DFT results

Formula; Symmetry; System; Functional; Result
Br2 O6 Sb4 Sr1; I4/mmm, No. 139; -0.75% biaxial strain in the (001) plane; HSE06+D3; volume 17.9 Å³/atom
As3 Be4 Na1; P4/mmm, No. 123; -; AM05; formation energy -0.17 eV/atom